Calculated properties

crystal; system; method; result
third TS in the Zr-O bond-breaking reaction between H2PO4⁻(aq) and the ZrO2 model cluster Zr(OH)3-OZr(OH)3; "3 further explicit waters, etchant at 1 mol/L, a path on which the metal first binds the new group; at this point: Zr-O breaks"; ωB97M-V/SMD//B3LYP-D4; "bond order (Wiberg) of the Zr–O linkage to the departing fragment 0.07; IAO net charge q(Zr) of the central atom 1.79 e; leaving O atom charge (IAO) -0.73 e"
TS1 for Zr-O cleavage of Zr(OH)3-OZr(OH)3 (ZrO2 cluster model) by aqueous F⁻; "4 further explicit waters, etchant at 1 mol/L, a path on which the metal first binds the new group; at this point: Zr-F forms"; ωB97M-V/SMD//B3LYP-D4; "bond order (Wiberg) of the Zr–O linkage to the departing fragment 0.49; IAO net charge q(Zr) of the central atom 1.72 e; leaving O atom charge (IAO) -0.83 e; Wiberg bond index of the forming Zr–F bond 0.10"
fourth transition state in the aqueous cleavage of the Zr-O bond of Zr(OSiH3)2(OH)-OSiH3 (a cluster model of a silicate of Zr) by HF2⁻; "3 further explicit waters, etchant at 1 mol/L, a path on which the metal first binds the new group; at this point: Zr-O breaks"; ωB97M-V/SMD//B3LYP-D4; "bond order (Wiberg) of the Zr–O linkage to the departing fragment 0.04; IAO net charge q(Zr) of the central atom 1.81 e; leaving O atom charge (IAO) -0.89 e"
fifth transition state in the aqueous cleavage of the Zr-O bond of Zr(OH)2F-OZr(OH)3 (a cluster model of ZrO2) by H2O2 (keeping its O-O bond); "3 further explicit waters, etchant at 1 mol/L, a path on which the metal first binds the new group; at this point: Zr-O breaks"; ωB97M-V/SMD//B3LYP-D4; "bond order (Wiberg) of the Zr–O linkage to the departing fragment 0.05; IAO net charge q(Zr) of the central atom 1.78 e; leaving O atom charge (IAO) -0.82 e"